Q: What does DFT-r2SCAN give for CaCu2Ge2K2Se6 in C2?
A: The magnetic moment is 0.00 μB per atom.

Q: What does DFT-r2SCAN give for Al2SiZr3 in Cmcm?
A: The magnetic moment is 0.00 μB per atom.

Q: What does r2SCAN+rVV10 give for BBa2H7 in P3m1?
A: The magnetic moment is 0.00 μB per atom.

Q: What does r2SCAN+rVV10 give for In2ScSe6Tl3 in C2/m?
A: The magnetic moment is 0.00 μB per atom.